First-principles data

Within one-shot HSE06 on r2SCAN+rVV10 orbitals and geometries, a slab model of the monoclinic HfO₂ (111) surface (P21/c, free-standing, 5 cation layers) (surface loading of 1 HF for every 49 Å² of each face) (remark: this method missed its lab check; sensitive to the arrangement of H; the k-mesh can miss a band edge) is found to have an ionization energy from the bulk VBM averaged over both surfaces of 8.47 eV.
a free-standing (110) slab of cubic (Fm-3m) ZrO₂ with 8 cation layers (clean surface) was studied in HSE06 on r2SCAN+rVV10 geometries (remark: not checked against measurements; the film left that phase as it relaxed, and what it became depends on the search; the k-mesh can miss a band edge), where its ionisation energy (mean of both faces) equals 6.22 eV, its electron affinity referenced to the mean vacuum level of the two surfaces equals 1.46 eV and its calculated band gap (counting any surface states) equals 4.76 eV.